First-principles data

We ran PBEsol on rescaled r²SCAN geometries on cleavage along a (100) plane doped with Pb at Mo sites in Mo (space group Im-3m) (2.52 Pb per nm² or 1 per 4 primitive cells of the plane, neutral cell, cut between atomic planes 1.58 Å apart) (remark: the same calculation in r2SCAN missed its lab check; may be of another magnetic state) and found that its change in relaxed work of separation per Pb atom (bulk-to-surface segregation energy, negative if embrittling) is -4.22 eV and its relative change in relaxed work of separation with respect to the pure crystal is -24.4 %.